Task: estimate the HSE06, as a correction to r2SCAN+rVV10 result for the stannite CZGS (001) surface [I-42m].
Answer: HSE06 ionization potential of the most stable surface 5.34 eV and electron affinity χ calculated with HSE06 3.49 eV

Task: estimate the HSE06, as a correction to r2SCAN+rVV10 result for the Be2GeSiP4 (110) surface [I-4].
Answer: HSE06 ionization potential of the most stable surface 5.91 eV and electron affinity χ calculated with HSE06 4.35 eV